First-principles data

formula  space group  case  theory  remark  result
4H-SiC  P63mc  interstitial F, in its lowest form at each charge  DD-r²SCAN  not checked against measurements  algebraically smallest eigenvalue of P_ij, the elastic dipole tensor, in the -1 charge state with E_F at the valence-band edge (positive if the crystal expands) 11.4 eV; intermediate principal value of the force dipole tensor (elastic dipole, positive for dilation of the crystal) in the -1 charge state, E_F at the valence band top 11.4 eV; largest eigenvalue of the defect force-dipole tensor at charge -1, with the Fermi level at the valence band edge (positive when the defect expands the lattice) 16.3 eV
hafnon (HfSiO₄)  -  vacancy-fluorine pair (Vac_O–F_O), at the global minimum of its migration energy profile  GGA-PBEsol  a rival form or path lies close; not checked against measurements  algebraically smallest eigenvalue of P_ij, the elastic dipole tensor, in the +1 charge state with E_F at the valence-band edge (positive if the crystal expands) -8.5 eV; intermediate principal value of the force dipole tensor (elastic dipole, positive for dilation of the crystal) in the +1 charge state, E_F at the valence band top -3.8 eV; largest eigenvalue of the defect force-dipole tensor at charge +1, with the Fermi level at the valence band edge (positive when the defect expands the lattice) -0.8 eV
cubic diamond (C)  -  silicon-vacancy complex (Vac_C–Si_C), minimum-energy configuration at every charge state  HSE  -  algebraically smallest eigenvalue of P_ij, the elastic dipole tensor, in the -1 charge state with E_F at the valence-band edge (positive if the crystal expands) -21.6 eV; intermediate principal value of the force dipole tensor (elastic dipole, positive for dilation of the crystal) in the -1 charge state, E_F at the valence band top 21.2 eV; largest eigenvalue of the defect force-dipole tensor at charge -1, with the Fermi level at the valence band edge (positive when the defect expands the lattice) 27.1 eV
monoclinic HfO₂  P2₁/c  interstitial molybdenum atom, minimum-energy configuration at every charge state  r²SCAN  the supercell may bias an open shell's anisotropy; not checked against measurements  algebraically smallest eigenvalue of P_ij, the elastic dipole tensor, in the +1 charge state with E_F at the valence-band edge (positive if the crystal expands) 13.2 eV; intermediate principal value of the force dipole tensor (elastic dipole, positive for dilation of the crystal) in the +1 charge state, E_F at the valence band top 16.7 eV; largest eigenvalue of the defect force-dipole tensor at charge +1, with the Fermi level at the valence band edge (positive when the defect expands the lattice) 26.3 eV
monoclinic ZrO₂  -  vacancy-chlorine pair (Vac_O–Cl_O), at the global minimum of its migration energy profile  r²SCAN  a rival form or path lies close; not checked against measurements  algebraically smallest eigenvalue of P_ij, the elastic dipole tensor, in the +1 charge state with E_F at the valence-band edge (positive if the crystal expands) -3.5 eV; intermediate principal value of the force dipole tensor (elastic dipole, positive for dilation of the crystal) in the +1 charge state, E_F at the valence band top 4.1 eV; largest eigenvalue of the defect force-dipole tensor at charge +1, with the Fermi level at the valence band edge (positive when the defect expands the lattice) 16.8 eV
α-quartz SiO₂  -  oxygen-arsenic pair (Oᵢ–As_Si), minimum-energy configuration at every charge state  DD-r²SCAN  not checked against measurements  algebraically smallest eigenvalue of P_ij, the elastic dipole tensor, in the -1 charge state with E_F at the valence-band edge (positive if the crystal expands) -0.3 eV; intermediate principal value of the force dipole tensor (elastic dipole, positive for dilation of the crystal) in the -1 charge state, E_F at the valence band top 8.7 eV; largest eigenvalue of the defect force-dipole tensor at charge -1, with the Fermi level at the valence band edge (positive when the defect expands the lattice) 11.5 eV
Si  -  substitutional chlorine, minimum-energy configuration at every charge state  HSE  -  minimum principal component of the elastic dipole tensor for q = 0 (positive = expansive) 5.8 eV; median of the three elastic dipole tensor eigenvalues for the defect with charge 0 (positive when the crystal tends to expand) 6.4 eV; highest principal component of the elastic dipole tensor, P_max (charge state 0, positive for expansion of the host) 10.3 eV
MnP-type NiSi  Pnma  Sb on Si's site  GGA-PBEsol  not checked against measurements  algebraically smallest eigenvalue of P_ij, the elastic dipole tensor (positive if the crystal expands) 9.9 eV; intermediate principal elastic dipole component (sign convention: positive = expansive) 12.6 eV; maximum eigenvalue of the elastic dipole tensor P_ij (positive = expansive) 12.9 eV
Si₂N₂O  Cmc2₁  nickel atom occupying a silicon lattice site, minimum-energy configuration at every charge state  HSE  the supercell may bias an open shell's anisotropy; not checked against measurements  algebraically smallest eigenvalue of P_ij, the elastic dipole tensor, in the -1 charge state with E_F at the valence-band edge (positive if the crystal expands) 5.4 eV; intermediate principal value of the force dipole tensor (elastic dipole, positive for dilation of the crystal) in the -1 charge state, E_F at the valence band top 8.4 eV; largest eigenvalue of the defect force-dipole tensor at charge -1, with the Fermi level at the valence band edge (positive when the defect expands the lattice) 11.7 eV
Nb  Im-3m  Mn on Nb's site next to a vacancy of Nb, in the lowest form on its migration path  r²SCAN  the same calculation in PBEsol missed its lab check  algebraically smallest eigenvalue of P_ij, the elastic dipole tensor (positive if the crystal expands) -13.8 eV; intermediate principal elastic dipole component (sign convention: positive = expansive) -13.8 eV; maximum eigenvalue of the elastic dipole tensor P_ij (positive = expansive) -11.3 eV
sapphire (Al₂O₃)  -  hydrogen-vacancy pair (Hᵢ–Vac_Al), minimum-energy configuration at every charge state  DD-r²SCAN  not checked against measurements  algebraically smallest eigenvalue of P_ij, the elastic dipole tensor, in the -2 charge state with E_F at the valence-band edge (positive if the crystal expands) -1.2 eV; intermediate principal value of the force dipole tensor (elastic dipole, positive for dilation of the crystal) in the -2 charge state, E_F at the valence band top 9.7 eV; largest eigenvalue of the defect force-dipole tensor at charge -2, with the Fermi level at the valence band edge (positive when the defect expands the lattice) 14.0 eV
AlN  -  vacancy-boron pair (Vac_Al–B_Al), minimum-energy configuration at every charge state  r²SCAN  not checked against measurements  algebraically smallest eigenvalue of P_ij, the elastic dipole tensor, in the -1 charge state with E_F at the valence-band edge (positive if the crystal expands) -17.3 eV; intermediate principal value of the force dipole tensor (elastic dipole, positive for dilation of the crystal) in the -1 charge state, E_F at the valence band top -5.6 eV; largest eigenvalue of the defect force-dipole tensor at charge -1, with the Fermi level at the valence band edge (positive when the defect expands the lattice) -0.9 eV